Crystal; Space group; Case; Functional; Surface energy [J m-2]
C2Mo2Ti; Cmcm, No. 63; (130) face; r²SCAN; 2.08
Ag2KS4Sb; I-42m, No. 121; (100) face; r²SCAN; 0.20
chromium diboride; R-3m, No. 166; (10-17) face; r²SCAN; 2.74
Tl2Sn2S3; C2/c; (31-1) surface; r2SCAN+rVV10; 0.34